At the r²SCAN level, an ordered alloy with C on 1 of 8 Si sites in Si (Fd-3m) (neutral Si7C cell of symmetry P-43m) (remark: good to about 1 Å³) shows a (V_alloy − V_host) per C atom of -22.9 Å^3.